{"compound": "SrZrF6", "space_group": "Cmme", "system": "F vacancy, site 16o at 0.19 0.13 0.74", "method": "r2SCAN with HSE06 band edges", "transition level above valence band (+1/0) [eV]": 6.30, "transition level below conduction band (+1/0) [eV]": 2.42}
{"compound": "diamond-cubic Si", "system": "migration of the Hf interstitial, singly positive, unpaired electrons: 3", "method": "RPA+ on r2SCAN's orbitals", "remark": "If the spin changes on the way, to 1 unpaired electrons, the barrier in r2SCAN could be as low as 2.18 eV; If the spin changes on the way, to 1 unpaired electrons, the barrier in HSE06 could be as low as 2.21 eV", "migration barrier (in all three dimensions) [eV]": 2.56}